Calculated properties

adsorbed HF on a hydroxylated monoclinic ZrO2(-111) slab with 2.3 terminal OH, 2.3 bridging OH and 2.3 H2O per square nanometre (coverage 0.75 per nm², reacted: split into F (on Zr) and H (on O), 1 F-H bond opened) was studied in HSE06-D3//r²SCAN+rVV10 (remark: not checked against measurements; other products may be lower), where its reactive adsorption energy E_ads vs. gas-phase adsorbate (more negative = stronger binding) equals -1.65 eV. Within r²SCAN+rVV10, SiCl4 adsorbed on bare Si0.5Ge0.5(100), with buckled dimers (p(2×2)) (coverage 0.82 per nm², reacted: split into SiCl3 (on Ge) and Cl (on Si), 1 Si-Cl bond opened) (remark: this method missed its lab check; one random arrangement of the alloy; other products may be lower) is found to have a reactive adsorption energy E_ads vs. gas-phase adsorbate (more negative = stronger binding) of -2.23 eV. Within ωB97M-V//r²SCAN+rVV10, MoO2Cl2 adsorbed on the clean, buckled-dimer Si(100)-p(2×2) surface (coverage 0.85 per nm², reacted: split into MoO2Cl (on Si) and Cl (on Si), 1 Mo-Cl bond opened) (remark: the same calculation in r2SCAN+rVV10 missed its lab check; other products may be lower) is found to have a reactive adsorption energy E_ads vs. gas-phase adsorbate (more negative = stronger binding) of -4.86 eV. NiCp2 adsorbed on α-cristobalite SiO2(101) with 2.4 OSiMe3 and 2.4 OH per nm² (coverage 0.61 per nm², reacted: NiC11H13 (with CH3 from the surface, on Si), 2 Ni-C bonds opened) was studied in r²SCAN+rVV10 (remark: not checked against measurements; one of several forms of this termination; other products may be lower), where its reactive adsorption energy E_ads vs. gas-phase adsorbate (more negative = stronger binding) equals -0.55 eV. Within rev-vdW-DF2//r²SCAN+rVV10, HCHO(ads) on a-Al2O3, OH site density 7.2 /nm² (coverage 0.90 per nm², reacted: CH3O2 (with OH from the surface, on Al)) (remark: not checked against measurements; one small patch, and a learned potential made the glass; the surface is metastable, as it has a lower form; other products may be lower) is found to have a reactive adsorption energy E_ads vs. gas-phase adsorbate (more negative = stronger binding) of -0.95 eV. Within r²SCAN+rVV10, SiMe3(OMe) adsorbed on bare cubic TaN(100), distorted (coverage 0.65 per nm², reacted: split into SiC3H9 (on N) and CH3O (on Ta), 1 Si-O bond opened) (remark: this method missed its lab check; the thin slab distorts; the surface is metastable, as it has a lower form; other products may be lower) is found to have a reactive adsorption energy E_ads vs. gas-phase adsorbate (more negative = stronger binding) of -1.75 eV. Within RPBE-D3//r²SCAN+rVV10, adsorbed F2 on a hydroxylated monoclinic HfO2(-111) slab with 2.3 terminal OH, 2.3 bridging OH and 2.3 H2O per square nanometre (coverage 0.76 per nm², reacted: split into 2 × F (on Hf), 1 F-F bond opened) (remark: not checked against measurements; other products may be lower) is found to have a reactive adsorption energy E_ads vs. gas-phase adsorbate (more negative = stronger binding) of -3.16 eV. Within ωB97M-V//r²SCAN+rVV10, AlMe2Cl adsorbed on bare Ge(100), with buckled dimers (p(2×2)) (coverage 0.78 per nm², reacted: split into AlCH3Cl (on Ge) and CH3 (on Ge), 1 Al-C bond opened) (remark: the same calculation in r2SCAN+rVV10 missed its lab check; counts from the monomer, though the vapour can be largely dimers; other products may be lower) is found to have a reactive adsorption energy E_ads vs. gas-phase adsorbate (more negative = stronger binding) of -1.90 eV. Within vdW-DF2, atomic N adsorbed on H-covered Ru(0001) (1 ML H in fcc sites) (coverage 0.99 per nm², reacted: NH (with H from the surface, on Ru)) (remark: not checked against measurements; other products may be lower) is found to have a reactive adsorption energy E_ads vs. gas-phase adsorbate (more negative = stronger binding) of -5.31 eV. Within vdW-DF2, (CH3)2AlCl adsorbed on unterminated RuAl(110) (coverage 1.00 per nm², reacted: split into AlC2H6 (on Ru) and Cl (on Al and Ru), 1 Al-Cl bond opened) (remark: the same calculation in r2SCAN+rVV10 missed its lab check; counts from the monomer, though the vapour can be largely dimers; other products may be lower) is found to have a reactive adsorption energy E_ads vs. gas-phase adsorbate (more negative = stronger binding) of -1.02 eV. SiH3(NiPr2) adsorbed on Ir(111), with a quarter layer of O in fcc hollows (2×2) (coverage 0.98 per nm², reacted: split into SiC6H14N (on Ir and O), 2 × H (on Ir) and OH (with O from the surface, unbound), 3 Si-H bonds opened) was studied in vdW-DF2 (remark: not checked against measurements; other products may be lower), where its reactive adsorption energy E_ads vs. gas-phase adsorbate (more negative = stronger binding) equals -3.00 eV. CF2 adsorbed on TiN(111) whose next N layer is made up entirely of O, with one H per three O, attached to O (coverage 1.08 per nm², reacted: CHF2 (with H from the surface, on O)) was studied in rev-vdW-DF2 (remark: not checked against measurements; an idealized termination; other products may be lower), where its reactive adsorption energy E_ads vs. gas-phase adsorbate (more negative = stronger binding) equals -2.61 eV. Within r²SCAN+rVV10, Cl2 over Mo(110) half covered by a (2×1) O adlayer in threefold hollows (coverage 0.89 per nm², reacted: split into 2 × Cl (on Mo), 1 Cl-Cl bond opened) (remark: not checked against measurements) is found to have a reactive adsorption energy E_ads vs. gas-phase adsorbate (more negative = stronger binding) of -5.41 eV. H2O adsorbed on amorphous Si3N4 (F: 4.3 nm⁻², NH: 4.3 nm⁻²) (coverage 0.86 per nm², reacted: split into OH (on Si) and H (on N), 1 O-H bond opened) was studied in r²SCAN+rVV10 (remark: not checked against measurements; one small patch, and a learned potential made the glass; the surface is metastable, as it has a lower form; other products may be lower), where its reactive adsorption energy E_ads vs. gas-phase adsorbate (more negative = stronger binding) equals -1.68 eV. an otherwise bare GaN(10-10) slab with adsorbed InMe3 (coverage 1.01 per nm², reacted: split into InCH3 (on Ga and N), CH3 (on N) and CH3 (on Ga), 2 In-C bonds opened) was studied in r²SCAN+rVV10 (remark: not checked against measurements; other products may be lower), where its reactive adsorption energy E_ads vs. gas-phase adsorbate (more negative = stronger binding) equals -3.51 eV. Within r²SCAN+rVV10, HCl adsorbed on bare amorphous InGaZnO4 (coverage 0.86 per nm², reacted: split into Cl (on Zn) and H (on O), 1 Cl-H bond opened) (remark: not checked against measurements; one small patch, and a learned potential made the glass; other products may be lower) is found to have a reactive adsorption energy E_ads vs. gas-phase adsorbate (more negative = stronger binding) of -2.61 eV. AsH3 adsorbed on bare bixbyite-structured Y2O3(111) (coverage 0.52 per nm², reacted: split into AsH2 (on Y) and H (on O), 1 As-H bond opened) was studied in r²SCAN+rVV10 (remark: not checked against measurements; other products may be lower), where its reactive adsorption energy E_ads vs. gas-phase adsorbate (more negative = stronger binding) equals -1.89 eV. XeF2 on clean AlN(10-10) (coverage 1.08 per nm², reacted: split into Xe (on Al) and 2 × F (on Al), 2 Xe-F bonds opened) was studied in RPBE-D3//r²SCAN+rVV10 (remark: not checked against measurements), where its reactive adsorption energy E_ads vs. gas-phase adsorbate (more negative = stronger binding) equals -6.30 eV. AlMe2(OiPr) adsorbed on fluorinated wurtzite ZnO(10-10), with 11.9 F per nm² (coverage 0.75 per nm², reacted: split into AlC3H7OF (with F from the surface, on F, O and Zn) and C2H6 (unbound), 2 Al-C bonds opened and 1 C-C bond formed) was studied in rev-vdW-DF2//r²SCAN+rVV10 (remark: not checked against measurements; electrons probably enter the slab's conduction band, so it's sensitive to the cell and method; counts from the monomer, though the vapour can be largely dimers; the surface is metastable, as it has a lower form; other products may be lower), where its reactive adsorption energy E_ads vs. gas-phase adsorbate (more negative = stronger binding) equals -3.21 eV.